First-principles data

Crystal & Space group & System & Method & Remark & m$_e$* [m_e] \\
\hline
C$_4$H$_2$N$_4$S$_4$ & C2/c & 3 GPa & DFT-LDA & doubtful & 2.03 \\